| Crystal | Symmetry | System | Method | Volume per atom [Å^3/atom] |
|---|---|---|---|---|
| B2NP | P-4m2 | at 6 GPa | PBEsol | 8.4 |